## Y3PdIn2Al3 (space group P-62m)
r2SCAN meta-GGA results
formation energy: -0.72 eV per atom

## TcMgSr$_2$O$_6$ (space group Fm-3m)
r2SCAN meta-GGA results
formation energy: -2.61 eV per atom

## AlPt$_2$Y$_2$ (space group Immm)
r2SCAN meta-GGA results
formation energy: -1.22 eV per atom

## SnPd (space group Pnma)
r2SCAN meta-GGA results
formation energy: -0.51 eV per atom

## Sc$_3$Sb$_2$P (space group Fddd)
r2SCAN meta-GGA results
formation energy: -1.27 eV per atom

## C$_3$H$_{13}$Cl$_2$N$_3$OPt (space group P-1)
r2SCAN+rVV10 results
formation energy: -0.45 eV per atom

## W$_2$ErTbN$_6$ (space group C2/c)
r2SCAN meta-GGA results
formation energy: -1.24 eV per atom

## VPb$_2$OF$_6$ (space group C2/c)
r2SCAN+U results
formation energy: -2.73 eV per atom